Calculated properties

1. InGa5Se5S (Cm): r2SCAN+D3(BJ) average volume per atom 24.8 Å^3/atom
2. Pd2AsTe, thin film exposing the (11-20) face, t ≈ 8 Å, outermost Te atoms replaced with S: HSE12s work function φ 5.22 eV
3. Sr3Cu4Al2 (C2/m), Ba substituting for Sr (15-fold site), 1 in 9: AM05 (remark: doubtful: it includes the strain energy of another functional's geometry) ΔE_sub 0.23 eV
4. Hf2N2Se (Immm): PBEsol (remark: doubtful) conduction-band effective mass 0.40 m_e
5. Sn3Pd12Ti (P4/mmm): TM density of states N(E) averaged over approximately E_F ± 0.4 eV 0.338 states/eV per atom
6. TaHfN2 (P-3m1), (10-10) face, 10.3 Å thick film: r2SCAN mean nearest-neighbor separation 2.119 angstrom, distance between the top and bottom atomic planes of the slab 8.238 angstrom, shortest interatomic distance 2.095 angstrom
7. ordered Ga2S1.5Te1.5 (Cm), 2D form, number of layers: 2: LDA cleaving energy 0.21 J/m²
8. AuBa2O2I (R-3m), neutral iodine antisite on the gold site, 24-atom host supercell, chemical potentials taken from the elemental phases: PBEsol defect formation enthalpy ΔH_f -0.76 eV